DFT results

Calculations on a (100) slab of intermetallic Sm$_2$Au$_9$Al$_3$ (space group C2/c) with DFT (r2SCAN) yield a work function Φ of 4.6 eV.
Calculations on a (11$\bar{2}$6) slab of Zr$_2$TaB$_6$ (zirconium tantalum boride) (space group P6/mmm) with DFT (r2SCAN) yield a work function Φ of 4.0 eV.
With r2SCAN+rVV10, we obtain for a (110) slab of Tm$_3$As$_2$S$_3$ (space group I4/mmm) a work function Φ of 3.4 eV.
Calculations on a (20$\bar{2}$1) slab of intermetallic TiNb$_2$ (space group P$\bar{3}$m1) with r2SCAN+rVV10 yield a work function Φ of 3.6 eV.
With DFT (r2SCAN), we obtain for the (01-18) surface of ScMnCo4Al2 (space group R-3m) a work function Φ of 4.5 eV.
With DFT (r2SCAN), we obtain for a (103) slab of Sc$_2$ZrNb$_2$Sn$_2$H$_8$ (space group P4/mmm) a work function Φ of 4.0 eV.
Calculations on a (010) slab of dimolybdenum phosphide (Mo$_2$P) (space group P2$_1$/m) with DFT (r2SCAN) yield a work function Φ of 4.1 eV.
Calculations on a (210) slab of intermetallic Os$_2$TiAl (space group Fm$\bar{3}$m) with DFT-PBEsol yield a work function Φ of 4.5 eV.
With DFT (r2SCAN), we obtain for a (130) slab of CrB-type tantalum monoboride a work function Φ of 4.7 eV. As measured, TaB (Cmcm) has a work function of 2.89 eV.
With DFT-PBEsol, we obtain for a (114) slab of MgCu$_2$Si$_2$ (magnesium copper silicide) (space group I4/mmm) a work function Φ of 4.6 eV.
Calculations on the (10-11) surface of TiBeSi (space group P63/mmc) with DFT (r2SCAN) yield a work function Φ of 3.9 eV.
With DFT (r2SCAN), we obtain for a (102) slab of Ti$_2$Co$_4$BeSi (titanium cobalt beryllium silicide) (space group I4$_1$/amd) a work function Φ of 4.4 eV.